With BEEF-vdW, we obtain for V₂CoMg (F4̄3m, #216) a formation energy from the elements of 0.22 eV per atom. Calculations on AgCu₂GaTe₄ (I4̄2m, #121) with r2SCAN meta-GGA (remark: doubtful: it includes the strain energy of another functional's geometry) yield a formation energy from the elements of -0.20 eV per atom. Calculations on WCoFe₆ (Fmmm, #69) with GGA-PBEsol (remark: doubtful) yield a formation energy from the elements of 0.07 eV per atom. With MACE-MPA-0 (machine-learned potential), we obtain for Ru₃CuAl₄ (P2/m, #10) a formation energy from the elements of -0.49 eV per atom.